Simulation summary

When Ga2ScN3 [Cm] is calculated with GGA-PBE, the ε_s is 12.